{"formula": "gaseous BaCl⁺", "case": "singlet, cation of: barium monochloride", "xc": "ωB97X-D3(BJ)", "Ba Hirshfeld charge [e]": 1.34, "Cl Hirshfeld charge [e]": -0.34}
{"formula": "gaseous BaS⁺", "case": "doublet, cation of: barium monosulfide", "xc": "ωB97X-D3(BJ)", "Ba Hirshfeld charge [e]": 1.29, "S Hirshfeld charge [e]": -0.29, "unpaired spin population on barium from Hirshfeld analysis": 0.09, "unpaired spin population on sulfur from Hirshfeld analysis": 0.92}